Crystal  System  Functional  Remark  Energetically favored charge state with the Fermi level at the top of the valence band of amorphous InGaZn4O7 [e]  q(EF = E_CBM), a-InGaZn4O7 [e]
interstitial oxygen near the interface between amorphous Al2O3 and the underlying amorphous InGaZn4O7  depth of 0.1 Å in amorphous Al2O3 from interface 1, 2 O neighbor(s) in charge state +2, 2 Al and 3 Zn neighbor(s) in charge state -2  TASK  one site in one model; shallow levels aren't counted; includes a wider rearrangement of the stack; the defect moves or rebonds away from this site  -1  -2